DFT results

With r2SCAN, we obtain for a substitutional P impurity at the O site in Ba2 Ge2 O1 Y2 in I4/mmm, #139 (site fraction 1/5) a unit-cell parameter a of 4.800 Å, a c-axis lattice parameter of 17.43 Å, a mean distance between the dopant and its 4 nearest neighbours of 2.584 Å and a volume change per atom of 3.923 %.
Calculations on a neutral In monovacancy (site 5 of 7) in As3 In7 P3 Sb1 in Imm2, #44 (28-atom cell, chemical potentials of the pure elements) with r2SCAN+D3(BJ) yield a ΔEf of 4.42 eV.